{"formula": "GaGe2", "sg": "I41/amd, No. 141", "xc": "r²SCAN", "Ge p partial density of states at the Fermi level [per eV per atom of any kind]": 0.203}
{"formula": "alpha-ThSi2-type LaGe2", "sg": "I41/amd", "xc": "r²SCAN", "Ge p partial density of states at the Fermi level [per eV per atom of any kind]": 0.144}
{"formula": "Ir3Ge7", "sg": "Im-3m, No. 229", "xc": "r²SCAN", "Ge p partial density of states at the Fermi level [per eV per atom of any kind]": 0.040}